formula & symmetry & theory & remark & result \\
\hline
Ti2CrIr2PdAl2 & P-4m2 & r2SCAN & - & n(Pd 4d) per atom summed over filled states 9.3; occupied Pd 4d band center relative to the Fermi level -4.14 eV; n(Al 3p) per atom summed over filled states 2.4; occupied Al 3p band center relative to the Fermi level -3.98 eV \\
Sr3Cr2O8 & C2 & HSE06 & - & theoretical smallest direct gap 2.34 eV \\
KLiHg2Cl6 & R-3 & HSE06 & - & theoretical smallest direct gap 3.89 eV; theoretical band gap with SOC 3.84 eV; theoretical E_g^dir (with SOC) 3.86 eV \\
Ce2Th3O9 & I-4m2 & r²SCAN+U & - & m_e* in the ab plane 1.1 m_0; electron m* (∥ c) 41 m_0 \\
ThSiBr & P-3m1 & HSE06 & - & theoretical band gap with SOC 0.00 eV \\
GaAl3N4 & Pm & r2SCAN & - & 46 component of the elastic stiffness tensor in Voigt notation -1.4 GPa \\
Sr2Au4GeSb3 & P-4m2 & r²SCAN+rVV10 & - & N(E_F) 0.32 per eV per atom \\
WFe4Ni & F-43m & r2SCAN & metallic, and in good metals electrons carry most of the heat & bulk modulus divided by modulus of rigidity 1.48; longitudinal wave velocity 5.20 km s⁻¹; v_t 3.10 km s⁻¹; v_m 3.43 km s⁻¹; Debye temperature θ_D 447 K; minimum lattice thermal conductivity 1.2 W m-1 K-1 \\